At the transition-state theory on rev-vdW-DF2//r2SCAN+rVV10 (no better than guessing on published processes) level, the initial uptake of RuO4 after the inhibitor butyl(dimethylamino)dimethylsilane (100 Pa; a full layer wherever it stays) on bare TiN(100) surface versus an amorphous SiO₂ surface with 4.1 OH per nm² (partial pressure of the precursor: 10 Pa) (remark: this method missed its lab check on sticking probabilities; first steps on ideal surfaces, not a film's selectivity; one patch of a glass that a learned potential made; the limits are for a further step that takes 1 s or no time; the slab has a lower form; this approach missed its lab check on selectivity; uptake on SiO2 may be too high; uptake on TiN(100) may be too high) shows a lower bound on log₁₀(r_TiN(100)/r_SiO₂) at 350 °C of 6.7 and an upper end of the estimated range of log10 of the TiN(100)-to-SiO₂ uptake rate ratio at 350 °C of 9.7.